{"compound": "Ca4PBiO", "space_group": "#107", "system": "neutral vacant P site, 35-atom cell, μi = μi(pure element)", "method": "MACE-MPA-0+D3(BJ) (machine-learned potential)", "formation energy [eV]": 4.09}
{"compound": "GaAlN2", "space_group": "P3m1", "system": "neutral Ga vacancy, 36-atom cell, from the pure elements", "method": "PET-OMat-S (machine-learned potential)", "formation energy [eV]": 7.35}
{"compound": "SnGeSi14", "space_group": "#8", "system": "neutral vacant Si site (site 10 of 10), 32-atom cell, μi = μi(pure element)", "method": "WC", "remark": "doubtful: it includes the strain energy of another functional's geometry", "formation energy [eV]": 1.80}
{"compound": "MgAl2S4", "space_group": "Fd-3m", "system": "neutral Al-on-Mg antisite, 28-atom cell, from the pure elements", "method": "DFT-PBE", "remark": "doubtful: it includes the strain energy of another functional's geometry", "formation energy [eV]": 1.71}
{"compound": "Re24Ti5", "space_group": "#217", "system": "neutral Re antisite on the Ti site (next to 12 Re and 4 Ti), 29-site supercell, μ_Re at the Re-rich limit", "method": "PET-MAD-S 1.6 (machine-learned potential)", "formation energy [eV]": 0.18}
{"compound": "SnSi3Ge4", "space_group": "#215", "system": "neutral vacant Sn site, 32-atom cell, μi = μi(pure element)", "method": "DFT-PBEsol", "formation energy [eV]": 2.54}
{"compound": "AuBe5-type LuCu5", "system": "neutral vacant Cu site (16-fold site), 24-site supercell, μ_Lu at the Lu-rich limit", "method": "PET-OMat-S (machine-learned potential)", "formation energy [eV]": 0.88}
{"compound": "IGZO", "space_group": "#160", "system": "neutral In antisite on the Zn site, 28-atom cell, μi = μi(pure element)", "method": "DFT (LDA)", "remark": "doubtful: it includes the strain energy of another functional's geometry", "formation energy [eV]": 0.57}
{"compound": "rocksalt magnesium sulfide", "space_group": "#225", "system": "neutral S interstitial, 32-site supercell, μ_Mg at the Mg-rich limit", "method": "DFT-PBE", "remark": "doubtful: it includes the strain energy of another functional's geometry", "formation energy [eV]": 6.19}
{"compound": "BiSb3SeTe5", "space_group": "Cm", "system": "neutral Te vacancy (site 1 of 5), 30-atom cell, from the pure elements", "method": "PBE+D3(BJ)", "formation energy [eV]": 1.55}
{"compound": "alpha-cristobalite silica", "system": "neutral vacant O site, 24-site supercell, μ_Si at the Si-rich limit", "method": "rSCAN", "remark": "doubtful: it includes the strain energy of another functional's geometry", "formation energy [eV]": 0.96}
{"compound": "SrGa2H2", "space_group": "P-3m1", "system": "neutral H interstitial, 30-atom cell, from the pure elements", "method": "DFT-PBE", "formation energy [eV]": 1.21}
{"compound": "GaAlAsSb", "space_group": "#160", "system": "neutral vacant Al site, 28-atom cell, μi = μi(pure element)", "method": "DFT-PBE", "formation energy [eV]": 2.28}
{"compound": "InGaAlAs3", "space_group": "#8", "system": "neutral vacant As site (next to 2 Al and 2 In), 36-atom cell, μi = μi(pure element)", "method": "BLYP", "remark": "doubtful: it includes the strain energy of another functional's geometry", "formation energy [eV]": 1.80}
{"compound": "WMoAl10", "space_group": "#149", "system": "neutral vacant Al site (site 3 of 5), 36-atom cell, μi = μi(pure element)", "method": "DFT (LDA)", "formation energy [eV]": 2.03}
{"compound": "Mo2S2SeTe", "space_group": "#156", "system": "neutral Te interstitial, 24-atom cell, μi = μi(pure element)", "method": "rev-vdW-DF2", "remark": "doubtful: the cells may differ in a second way, such as a distortion that only some of them made, so their differences needn't come from the stated change", "formation energy [eV]": 3.31}
{"compound": "omega-titanium", "system": "neutral H at an interstitial site, 36-atom cell, μi = μi(pure element)", "method": "DFT-PBEsol", "formation energy [eV]": -0.61}
{"compound": "TaMoS2Se2", "space_group": "#156", "system": "neutral vacant S site (next to 3 Mo), 24-atom cell, μi = μi(pure element)", "method": "DFT (LDA)", "remark": "doubtful: it includes the strain energy of another functional's geometry", "formation energy [eV]": 3.93}
{"compound": "Al4Se3S", "space_group": "Cm", "system": "neutral Al-on-S antisite, 32-atom cell, from the pure elements", "method": "rev-vdW-DF2", "formation energy [eV]": 4.58}
{"compound": "antifluorite potassium selenide", "system": "neutral Se interstitial, 24-site supercell, μ_Se at the Se-rich limit", "method": "DFT (LDA)", "formation energy [eV]": 0.56}
{"compound": "Pb3Ti2SnO9", "space_group": "#35", "system": "neutral Sn antisite on the Pb site (site 2 of 2), 30-atom cell, μi = μi(pure element)", "method": "SevenNet-l3i5 (machine-learned potential)", "formation energy [eV]": 0.05}
{"compound": "SrAgAs", "space_group": "P63/mmc", "system": "neutral F interstitial, 24-atom cell, from the pure elements", "method": "PET-MAD-S 1.6 (machine-learned potential)", "formation energy [eV]": -3.90}
{"compound": "Al2SbBi", "space_group": "Pm", "system": "neutral Sb vacancy (site 1 of 3), 24-atom cell, from the pure elements", "method": "PET-OMAD-S (machine-learned potential)", "formation energy [eV]": 3.07}
{"compound": "ζ-Fe2N-type ditungsten carbide", "system": "neutral W interstitial, 24-site supercell, μ_W at the W-rich limit", "method": "WC", "remark": "doubtful: it includes the strain energy of another functional's geometry", "formation energy [eV]": 8.08}